[r2SCAN] In3AlN4 (space group Pmn21), neutral In vacancy (site 2 of 3), 32-atom cell: mean outward shift of the defect site's first shell of neighbours = 0.170 Å, largest shift of a host atom = 0.252 Å
[r2SCAN] AlB2P3 (space group P3m1), neutral Al vacancy (site 2 of 2), 36-atom cell: mean outward shift of the defect site's first shell of neighbours = -0.271 Å, largest shift of a host atom = 0.348 Å
[r2SCAN] Ir6WTa (space group P-6m2), Vac_Ir^0 (site 1 of 2), 24-atom cell: mean outward shift of the defect site's first shell of neighbours = -0.024 Å, largest shift of a host atom = 0.077 Å
[HSE06] NaLa2NbO6 (space group R3), neutral Na-on-La antisite (site 1 of 2), 30-atom cell: mean outward shift of the defect site's first shell of neighbours = 0.118 Å, largest shift of a host atom = 0.527 Å
[HSE06] MgHg3Zn2S6 (space group Cm), neutral S vacancy (next to 3 Hg and 1 Mg), 36-atom cell: mean outward shift of the defect site's first shell of neighbours = -0.317 Å, largest shift of a host atom = 0.940 Å
[r2SCAN] Sc8Te (space group P-62m), Vac_Sc^0 (11-fold site), 27-atom cell: mean outward shift of the defect site's first shell of neighbours = -0.043 Å, largest shift of a host atom = 0.087 Å
[PBEsol] ordered ZnS0.375Se0.25Te0.375 (space group Pm), Vac_Te^0 (site 3 of 3), 32-atom cell: mean outward shift of the defect site's first shell of neighbours = -0.105 Å, largest shift of a host atom = 0.847 Å
[r2SCAN] ordered Na0.5Li0.5BeAs (space group P-3m1), As_Be^0, 54-atom cell: mean outward shift of the defect site's first shell of neighbours = 0.202 Å, largest shift of a host atom = 0.321 Å
[r2SCAN] Cr3GaC2 (space group P63/mmc), neutral C vacancy, 48-atom cell: mean outward shift of the defect site's first shell of neighbours = 0.065 Å, largest shift of a host atom = 0.100 Å
[r2SCAN] Al3Zr2Hf2 (space group Cmmm), Al_Hf^0, 28-atom cell: mean outward shift of the defect site's first shell of neighbours = -0.001 Å, largest shift of a host atom = 0.075 Å
[r2SCAN] ScSrSb (space group P4/nmm), Sc_Sb^0, 24-atom cell: mean outward shift of the defect site's first shell of neighbours = 0.057 Å, largest shift of a host atom = 0.114 Å
[r2SCAN] Pt2ZrMg3 (space group Pmc21), Vac_Mg^0 (next to 6 Mg, 4 Pt and 2 Zr), 24-atom cell: mean outward shift of the defect site's first shell of neighbours = -0.026 Å, largest shift of a host atom = 0.904 Å
[r2SCAN] NbWSi3C5 (space group P3m1), neutral C vacancy (site 4 of 5), 40-atom cell: mean outward shift of the defect site's first shell of neighbours = -0.268 Å, largest shift of a host atom = 0.304 Å
[r2SCAN] AcZn2PN4 (space group I-42m), neutral Ac vacancy, 32-atom cell: mean outward shift of the defect site's first shell of neighbours = -0.026 Å, largest shift of a host atom = 0.317 Å
[r2SCAN] Al4GaAg3La2 (space group P-4m2), Vac_Al^0 (site 3 of 3), 30-atom cell: mean outward shift of the defect site's first shell of neighbours = -0.164 Å, largest shift of a host atom = 0.234 Å
[r2SCAN] Ga3Au4La2Sb (space group P-4m2), Vac_Ga^0 (5-fold site), 30-atom cell: mean outward shift of the defect site's first shell of neighbours = -0.422 Å, largest shift of a host atom = 2.017 Å
[r2SCAN] Nb10Ge7 (space group P-31m), Vac_Nb^0 (site 1 of 3), 34-atom cell (remark: doubtful: the result may have an error that comes from the set-up or the analysis): mean outward shift of the defect site's first shell of neighbours = -0.094 Å
[r2SCAN] Sr2CaIr (space group Pnma), neutral Ca vacancy, 32-atom cell: mean outward shift of the defect site's first shell of neighbours = 0.141 Å, largest shift of a host atom = 0.339 Å
[r2SCAN] TaZr5C2N4 (space group P-6m2), Vac_C^0, 48-atom cell: mean outward shift of the defect site's first shell of neighbours = 0.066 Å, largest shift of a host atom = 0.094 Å
[HSE06] CsHSe (space group R3m), Vac_H^0, 36-atom cell: mean outward shift of the defect site's first shell of neighbours = 0.009 Å, largest shift of a host atom = 0.032 Å
[r2SCAN] Ni6VSi (space group P4/mmm), Va_V^0, 32-atom cell: mean outward shift of the defect site's first shell of neighbours = 0.000 Å, largest shift of a host atom = 0.029 Å
[r2SCAN+D3(BJ)] ordered PtSe1.5Te0.5 (space group Pm), Vac_Se^0 (site 3 of 3), 24-atom cell: mean outward shift of the defect site's first shell of neighbours = 0.029 Å, largest shift of a host atom = 0.096 Å
[r2SCAN] Ti2Te3 (space group R-3), neutral Ti vacancy (6-fold site), 30-atom cell: mean outward shift of the defect site's first shell of neighbours = -0.025 Å, largest shift of a host atom = 0.085 Å
[r2SCAN] Pd2Sc3Ge4 (space group C2/m), Vac_Sc^0 (13-fold site), 27-atom cell: mean outward shift of the defect site's first shell of neighbours = -0.031 Å, largest shift of a host atom = 0.123 Å
[r2SCAN] NbTi2CN2 (space group I4mm), Vac_Ti^0 (next to 1 C and 5 N), 54-atom cell: mean outward shift of the defect site's first shell of neighbours = 0.091 Å, largest shift of a host atom = 0.113 Å
[r2SCAN] Co3Fe (space group P4/nmm), Vac_Fe^0, 32-atom cell: mean outward shift of the defect site's first shell of neighbours = -0.022 Å, largest shift of a host atom = 0.074 Å
[r2SCAN] quadruple perovskite Cu3Fe4SrO12 (space group Im-3), Vac_O^0, 40-atom cell (remark: doubtful): mean outward shift of the defect site's first shell of neighbours = 0.098 Å, largest shift of a host atom = 0.152 Å
[r2SCAN] Zn7S5SeTe (space group R3m), Vac_S^0 (site 5 of 5), 42-atom cell: mean outward shift of the defect site's first shell of neighbours = -0.228 Å, largest shift of a host atom = 0.691 Å
[r2SCAN] Ga2AgAu7Sb2 (space group I4/mmm), Vac_Sb^0, 24-atom cell: mean outward shift of the defect site's first shell of neighbours = -0.015 Å, largest shift of a host atom = 0.069 Å
[r2SCAN] ordered AlAs0.25Sb0.75 (space group P3m1), Sb_As^0, 72-atom cell: mean outward shift of the defect site's first shell of neighbours = 0.141 Å, largest shift of a host atom = 0.162 Å
[r2SCAN] Mg5Sr2Si3 (space group P4mm), Si_Mg^0 (8-fold site), 30-atom cell: mean outward shift of the defect site's first shell of neighbours = -0.063 Å, largest shift of a host atom = 0.162 Å
[PBEsol] ScGeSbTe4 (space group P1), Vac_Te^0 (next to 2 Ge and 3 Sb), 28-atom cell: mean outward shift of the defect site's first shell of neighbours = -0.037 Å, largest shift of a host atom = 0.603 Å